DFT-r2SCAN gives orthorhombic Sr$_{2}$AgZn$_{5}$ [Cmcm, #63] a formation energy from the elements of -0.23 eV atom⁻¹.